| Formula | Space group | Case | Theory | Result |
|---|---|---|---|---|
| Fe2VSn | Fm-3m | - | r2SCAN | optical reflectivity R at 450 nm 54 %; optical reflectivity R at 550 nm 54 %; optical reflectivity R at 633 nm 54 %; optical reflectivity R at 650 nm 54 % |
| CsTlTcBr6 | C2 | - | r2SCAN+rVV10 | hull distance 129 meV atom⁻¹; atomisation energy per atom 3.04 eV atom⁻¹; density ρ 4.28 g/cm^3; E$_{form}$ (SOC) -0.941 eV atom⁻¹ |
| SrAg2Se2 | I4/mmm | - | r2SCAN | elastic stiffness C11 100 GPa; elastic stiffness C12 31.3 GPa; elastic stiffness C13 35.6 GPa; elastic stiffness C33 104 GPa; elastic stiffness C44 8.6 GPa; elastic stiffness C66 22.5 GPa |
| TlAmSe$_2$ | R$\bar{3}$m, no. 166 | - | r2SCAN+rVV10 | net magnetic moment μ 0.00 μB per atom |
| LiCu$_3$MnS$_4$ | P$\bar{4}$3m, no. 215 | - | r2SCAN | bare plasma frequency ω$_{pl}$ 1.76 eV; v$_F$,rms 2.16 ×10⁵ m/s; product of resistivity and mean free path 37.8 ×10⁻¹⁶ Ω m²; spin polarisation of the current 100 % |
| RbCdScS$_3$ | P2$_1$/m, no. 11 | - | r2SCAN+rVV10 shifted to the HSE06 gap | static index of refraction (electronic only) 2.23; ε$_{inf}$ 4.96; 589 nm refractive index 2.35; long-wavelength birefringence 0.155; Δn(589 nm) 0.212; Abbe number V$_d$ 13 |
| YAg$_4$Au | F$\bar{4}$3m, no. 216 | - | r2SCAN | N(E$_F$) including spin-orbit coupling 0.52 per eV per atom |
| Pd$_2$IrTe$_6$ | P$\bar{3}$1m, no. 162 | - | r2SCAN+rVV10 | bare intraband plasma frequency ħω_p 4.46 eV; lowest principal unscreened plasma frequency 3.90 eV; lowest-energy plasmon 18.96 eV; Q$_{LSP}$ (−ε′/ε″) at 633 nm 0.23; total solar absorptance of an opaque surface 37 %; daylight transmittance of a 10 nm film 22 % |
| Zr$_5$RuSb$_2$ | I4/mcm, no. 140 | 99Ru Mössbauer spectroscopy | r2SCAN | isomer shift (IS) at the Ru site relative to Ru metal 0.22 mm/s; e²qQ for Ru -0.49 mm/s; V$_{zz}$(Ru) -6.28 ×10²¹ V/m²; asymmetry parameter η of the Ru EFG tensor 0.00 |
| Ta$_2$Co$_3$Ru$_3$ | Pmmm, no. 47 | - | r2SCAN | calculated bandgap 0.00 eV |
| Sc$_2$Ir | Pnma, no. 62 | - | r2SCAN | abs. cross section per particle volume (small sphere in water, 400–700 nm) 14 μm²/μm³; abs. cross section per particle volume (small sphere in water, 700–1350 nm) 5.5 μm²/μm³ |
| La2PdSn3 | Cm | - | r2SCAN | worst-axis ρ$_{0λ}$ 46.2 ×10⁻¹⁶ Ω m² |
| SrPd3Rh4O12 | Im-3 | - | r2SCAN | calculated bandgap 0.00 eV |
| Ca$_2$PdGa$_2$ | C2/m, no. 12 | - | r2SCAN | 4d orbital population per Pd atom (occupied states) 9.4; Pd 4d-band center vs. E$_F$ (occupied states) -3.27 eV; 4s orbital population per Ga atom (occupied states) 1.4; Ga 4s-band center vs. E$_F$ (occupied states) -6.14 eV; 4p orbital population per Ga atom (occupied states) 2.7; Ga 4p-band center vs. E$_F$ (occupied states) -1.93 eV |
| ZrPt$_2$Au | I$\bar{4}$m2, no. 119 | - | r2SCAN | V$_{zz}$(Zr) -1.16 ×10²¹ V/m²; asymmetry parameter η of the Zr EFG tensor 0.00; magnitude of e²qQ/h at the Zr site 4.95 MHz; highest-frequency Zr NQR line 1.48 MHz |
| Ce$_2$UOs$_3$ | R$\bar{3}$m, no. 166 | - | r2SCAN | first-neighbor distance r(U–Os) 2.64 Å; first-neighbor distance r(Ce–Ce) 2.96 Å |
| Sr$_2$InO$_3$Br | P4/nmm, no. 129 | - | r2SCAN+rVV10 | avg. Bader vol. (Sr) 17.6 Å³; avg. Bader vol. (In) 11.7 Å³; avg. Bader vol. (O) 15.4 Å³; avg. Bader vol. (Br) 33.4 Å³ |
| CdGaBr$_5$ | C2/c, no. 15 | - | HSE06 | calculated bandgap 2.96 eV |
| BiCo$_2$F$_9$ | C2, no. 5 | - | r2SCAN+U | separation of the two highest valence bands in the VBM spin channel 0.63 eV |
| K$_3$Au$_5$In | Imma, no. 74 | - | r2SCAN | bare plasma frequency ω$_{pl}$ 2.52 eV; v$_F$,rms 4.42 ×10⁵ m/s; product of resistivity and mean free path 39.5 ×10⁻¹⁶ Ω m²; ω$_p$,min 1.94 eV; largest principal plasma frequency 3.29 eV; ρ × λ (best axis) 27.2 ×10⁻¹⁶ Ω m² |
| Ti$_2$Ir$_6$B | P4/mmm, no. 123 | - | r2SCAN | bare plasma frequency ω$_{pl}$ 4.22 eV; v$_F$,rms 5.34 ×10⁵ m/s; product of resistivity and mean free path 15.2 ×10⁻¹⁶ Ω m²; ω$_p$,min 3.47 eV; largest principal plasma frequency 4.55 eV; ρ × λ (best axis) 13.1 ×10⁻¹⁶ Ω m² |
| K$_2$Mo$_2$O$_3$(O$_2$)$_4$·4H$_2$O | P$\bar{1}$, no. 2 | - | r2SCAN | 3p orbital population per K atom (occupied states) 6.0; occupied K 3p band centre relative to the VBM -11.60 eV; 4d orbital population per Mo atom (occupied states) 3.3; occupied Mo 4d band centre relative to the VBM -4.66 eV; 2p orbital population per O atom (occupied states) 4.6; occupied O 2p band centre relative to the VBM -3.75 eV |
| CsBaPaO$_4$ | I4mm, no. 107 | - | r2SCAN | electron mass m* in the basal (ab) plane 18 m_0 |
| FeRhIr$_4$ | Pmmm, no. 47 | - | r2SCAN | abs(m$_{spin}$) on Fe (SOC) 3.03 μ_B; spin contribution to the total magnetic moment with SOC 2.59 μB per formula unit |